1. Co2 Mg1 Ni2 Zr1 [Imm2, no. 44], 1/1 superlattice: rVV10 MAE per atom (> 0 for easy axis) 0.000 meV/atom, magnetocrystalline anisotropy energy density (positive for an easy axis) 0.001 MJ/m³, orbital moment m_orb of the most strongly magnetic element 0.060 μ_B, VRH Poisson's ratio 0.296, isotropic aggregate VP 5.894 km/s, transverse elastic wave velocity in the polycrystal 3.173 km/s
2. FeCo2Ir2ZnGa2 [P4/mmm], 2 + 2 superlattice: DFT-LDA (remark: doubtful) MAE per atom (> 0 for easy axis) -0.200 meV/atom, magnetocrystalline anisotropy energy density (positive for an easy axis) -2.658 MJ/m³
3. Co1 Ni1 Pt4 [P4/mmm, no. 123], 1/1 superlattice: GGA-PBEsol (remark: doubtful) MAE per atom (> 0 for easy axis) -0.049 meV/atom, magnetocrystalline anisotropy energy density (positive for an easy axis) -0.580 MJ/m³
4. Fe1 Mo1 Ta2 [P4/mmm, no. 123]: DFT-LDA (remark: doubtful) MAE per atom (> 0 for easy axis) 0.036 meV/atom